At the r²SCAN+rVV10 level, Cd2Se3S (P2_1) shows a formation energy per atom of -0.5 eV atom⁻¹.
At the DFT (r2SCAN) level, AlTi4N5 (P3m1) shows a compression modulus of 263 GPa.
At the DFT (r2SCAN) level, a (110)-oriented surface of Co5CdIn10 (Pm) shows a surface energy γ of 0.8 J/m^2.
At the hybrid DFT (HSE06) level, K2Hf3O6(O2) (P21/m) shows a calculated direct band gap of 4.96 eV, a crystal density of 6.34 g/cm^3 and a formation energy ΔEcp relative to the most competing phases of 39 meV per atom.